Calculated properties

formula	space group	case	method	remark	formation energy [eV]
tetragonal SnGeSi<sub>2</sub>O<sub>8</sub>	P-4	neutral silicon-site vacancy, 48-atom cell, μ<sub>i</sub> = μ<sub>i</sub>(pure element)	r²SCAN+D3(BJ)-ATM	doubtful: it includes the strain energy of another functional's geometry	15.45
Hg3Zn5S8	Pm	neutral Hg-on-Zn antisite (site 2 of 5), 32-atom cell, from the pure elements	MACE-MPA-0+D3(BJ) (machine-learned potential)	-	1.29
orthorhombic Ga<sub>3</sub>AsSb<sub>2</sub>	Pmm2	neutral interstitial arsenic, 24-atom cell, μ<sub>i</sub> = μ<sub>i</sub>(pure element)	OFR2	doubtful: it includes the strain energy of another functional's geometry	2.05
WMo3P6As2	Cm	neutral As-on-Mo antisite (site 3 of 3), 36-atom cell, from the pure elements	r²SCAN-L	doubtful: it includes the strain energy of another functional's geometry	3.99
CdHg2Te3	Pmm2	neutral Hg vacancy (site 3 of 3), 24-atom cell, from the pure elements	r2SCAN meta-GGA	doubtful	1.82
hexagonal Al<sub>3</sub>RhNb<sub>2</sub>	P6<sub>3</sub>/mmc	neutral aluminum-site vacancy, 36-atom cell, μ<sub>i</sub> = μ<sub>i</sub>(pure element)	r2SCAN meta-GGA	-	3.19
Ir2CoGa4	R-3m	neutral Ir-on-Ga antisite (11-fold site), 28-atom cell, from the pure elements	HSE06 hybrid DFT	doubtful: it includes the strain energy of another functional's geometry	1.42
orthorhombic CuK<sub>2</sub>Br<sub>3</sub>	Pnma	neutral interstitial potassium, 48-atom cell, μ<sub>i</sub> = μ<sub>i</sub>(pure element)	r²SCAN+D3(BJ)	doubtful: it includes the strain energy of another functional's geometry	1.02